crystal; symmetry; system; method; remark; average phonon-defect scattering rate at 0.5 THz [ns⁻¹]; average phonon-defect scattering rate at 1 THz [ns⁻¹]; average phonon-defect scattering rate at 1.5 THz [ns⁻¹]; average phonon-defect scattering rate at 2 THz [ns⁻¹]; average phonon-defect scattering rate at 3 THz [ns⁻¹]
zinc blende gallium antimonide; F4̄3m, #216; Sb vacancy, charge +3, no free-carrier scattering, 1e20 defects/cm³; PBEsol (partly with r²SCAN force constants) + T-matrix and Boltzmann transport; "the same calculation in r2SCAN missed its lab check on dopants that give free carriers; the defect's scattering is probably a little low; the host's gap nearly or wholly closes in this functional; a lower structure may have been missed; this charge state may not be the stable one"; 1.6; 43; 120; 110; 37